Simulation summary

According to rVV10, hexagonal Ga2 Pt1 Rh1 Ti2 in P-6m2, #187 has a formation energy per atom of -0.7 eV/atom.
At the vdW-DF-cx level, trigonal O6 Pd2 Ti1 in P-31m, #162 shows a formation energy per atom of -1.4 eV/atom.
At the HSE level, Sr2CuO4 in I4/mmm shows a formation energy per atom of -1.7 eV/atom.
According to PET-OMAD-S+D3(BJ) (machine-learned potential), SiCl3 in R-3 has a formation energy per atom of -1.2 eV/atom.
According to MACE-MPA-0 (machine-learned potential), monoclinic Al1 Au3 Ga2 O6 in C2/m, #12 has a formation energy per atom of -1.5 eV/atom.
At the TM level, PbCdSn2Se4 in Pmmm (remark: doubtful: it includes the strain energy of another functional's geometry) shows a formation energy per atom of -0.5 eV/atom.
At the PET-OMAD-S (machine-learned potential) level, cubic In1 Pd1 Ti6 in Pm-3, #200 shows a formation energy per atom of -0.3 eV/atom.
According to DFT-LDA, tetragonal Cu1 Ge2 Mn1 Y1 in I-4m2, #119 has a formation energy per atom of -0.5 eV/atom.
According to r²SCAN+D3(BJ), trigonal As1 Ga1 Si1 Te1 in P3m1, #156 has a formation energy per atom of -0.2 eV/atom.
According to DFT-LDA, triclinic Ba2 Ga2 Nb1 O10 Ta1 in P-1, #2 (remark: doubtful: it includes the strain energy of another functional's geometry) has a formation energy per atom of -3.0 eV/atom.
At the MS2 level, hexagonal B6 Mg1 Nb2 in P6/mmm, #191 (remark: doubtful: it includes the strain energy of another functional's geometry) shows a formation energy per atom of -0.6 eV/atom.
According to PET-OMat-S (machine-learned potential), rhombohedral Be1 Mg3 S1 Te3 in R3m, #160 has a formation energy per atom of -0.8 eV/atom.
At the vdW-DF3-opt1 level, tetragonal Al2 Pt1 Ru3 Ti2 in I-4m2, #119 shows a formation energy per atom of -0.9 eV/atom.
According to GGA-PBEsol, trigonal C1 Ge1 Sn2 in P3m1, #156 has a formation energy per atom of 0.6 eV/atom.
According to DFT-LDA, tetragonal Cl1 Li1 O4 in I-42m, #121 has a formation energy per atom of -0.9 eV/atom. As measured, Cl1 Li1 O4 (Pnma) has a formation enthalpy of -381 kJ/mol (298.15 K).
According to r²SCAN, cubic Ag1 Au1 Sc1 Y1 in F-43m, #216 has a formation energy per atom of -0.6 eV/atom.
According to N12, monoclinic Hf2 S4 Se2 Sn1 in Cm, #8 (remark: doubtful: it includes the strain energy of another functional's geometry) has a formation energy per atom of -1.0 eV/atom.
At the WC level, orthorhombic N2 O1 Ta1 Y1 in Pmc21, #26 shows a formation energy per atom of -2.1 eV/atom.
At the HSE level, orthorhombic C4 Hf1 Nb2 Ta1 in Pmmm, #47 (remark: doubtful: it includes the strain energy of another functional's geometry) shows a formation energy per atom of -0.8 eV/atom.
According to MACE-MPA-0 (machine-learned potential), monoclinic La3 Lu1 P3 Sb3 Y2 in Cm, #8 has a formation energy per atom of -1.4 eV/atom.
At the optB88-vdW level, monoclinic Ag2 Al3 Li1 O6 in C2/m, #12 (remark: doubtful: it includes the strain energy of another functional's geometry) shows a formation energy per atom of -2.4 eV/atom.
At the GGA-PBEsol level, tetragonal Ag1 Ga1 P1 Pd4 in P4/mmm, #123 shows a formation energy per atom of -0.5 eV/atom.
At the optB88-vdW level, orthorhombic Mg1 O4 Sc2 in Cmce, #64 (remark: doubtful: it includes the strain energy of another functional's geometry) shows a formation energy per atom of -3.4 eV/atom.
According to mBEEF, Cd4SnSe5 in I4/mmm has a formation energy per atom of -0.5 eV/atom.